crystal; space group; system; method; remark; result; experiment
hcp Cd; P63/mmc, hexagonal; (10-10) facet, 10.2 Å thick film; WC; doubtful: it includes the strain energy of another functional's geometry; surface energy per unit area 0.5 J/m2; Cd (phase not stated): mean surface energy 0.67 J/m² (573 K)
BaPtSi3; I4mm; (100) surface, 6.6 Å film; r²SCAN; -; surface energy per unit area 0.9 J/m2; -
In4NP3; R3m, rhombohedral; (11-20) facet, 8.1 Å thick film; GGA-PBE; -; "average nearest-neighbor distance ⟨dNN⟩ 2.395 Å; slab thickness between the outermost nuclei 6.916 Å; shortest interatomic contact 2.102 Å"; -
Al2In3GaSe6; -; free-standing 2D crystal; r²SCAN; -; "average nearest-neighbor distance ⟨dNN⟩ 2.500 Å; vertical height h between the lowest and highest atoms 5.155 Å; length of lattice vector a 3.876 Å; unit-cell parameter b 20.24 Å; average distance from In to its 4 nearest neighbors 2.663 Å; average distance from Al to its 4 nearest neighbors 2.493 Å"; -